Simulation summary

Calculations on TiCoRhSi (Cmmm) (+1% biaxial strain in the (001) plane) with DFT-PBEsol yield a mean atomic volume of 13 Å^3/atom.
With rev-vdW-DF2, we obtain for Zn$_2$CrS$_4$ (No. 121) a mean atomic volume of 22 Å^3/atom.
Calculations on In$_3$Al$_4$AsBi$_6$ (No. 160) (+0.8% uniaxial strain along [0001]) with PET-OMat-S+D3(BJ) (machine-learned potential) yield a mean atomic volume of 34 Å^3/atom.
Calculations on MgLa$_2$CoAu (No. 123) with AM05 yield a mean atomic volume of 25 Å^3/atom.
With MACE-MPA-0 (machine-learned potential), we obtain for CoNiCu$_3$ (No. 8) a mean atomic volume of 12 Å^3/atom.
With r²SCAN+D3(BJ), we obtain for Zr$_2$Se$_3$Te (No. 12) (+1.5% uniaxial strain along [010]) a mean atomic volume of 27 Å^3/atom.
With r²SCAN+D3(BJ), we obtain for CSe$_2$ (No. 136) (at 3 GPa) a mean atomic volume of 24 Å^3/atom.
With r²SCAN+rVV10, we obtain for W2O3I2Br2 (P1) a mean atomic volume of 25 Å^3/atom.